EAM (force field) run on TaTi3 (Fm-3m) (remark: doubtful: the cell and its end members may not have kept one structure) finished: ΔE_mix vs. Im-3m Ta and Im-3m Ti = 124.7 meV per atom